Simulation summary

| formula | system | method | remark | piezoelectric tensor component d33 [pm/V] | piezoelectric tensor component d31 [pm/V] | piezoelectric tensor component d15 [pm/V] | d33,f of a substrate-clamped film along the c axis [pm/V] |
|---|---|---|---|---|---|---|---|
| wurtzite Al0.83Sc0.17N with Lu on 8.33% of the cation sites | stress-free, one quasi-random Al36Sc8Lu4N48 cell, single domain | r²SCAN | the same calculation in r2SCAN+rVV10 missed its lab check | 13.5 | -5.1 | -2.6 | 8.34 |